Simulation summary

Pb2Zr2N3F3 in Pmmm, at 5 GPa / PBE / lattice constant a 4.066 angstrom / unit-cell parameter b 4.209 angstrom / c-axis length 8.662 angstrom / crystal density 7.795 g/cc / mean NN distance 2.255 angstrom / minimum first-shell distance around F 2.094 angstrom
In2AlN3 in I-4m2 / LDA / cell volume per atom 13.4 Å³ per atom
TiTaC2 in R-3m, -1% uniaxial strain along [0001] / PBEsol / density of states N(E) averaged over approximately EF ± 0.2 eV 0.292 states/eV per atom / average band velocity magnitude at EF 6.739 10⁵ m/s / strain-induced change in total energy 1.503 meV atom⁻¹ / longitudinal stress in uniaxial tension (+) or compression (−) -4.678 GPa
Ru11Ir in Pmm2 / SevenNet-l3i5 (machine-learned potential) / VRH shear modulus G 88.41 GPa / Hill-averaged Young's modulus 242.7 GPa / νH 0.373 / aggregate compressional wave velocity VP 5.813 km/s / transverse acoustic velocity vT in polycrystalline form 2.618 km/s / ΘD (elastic) 364.8 K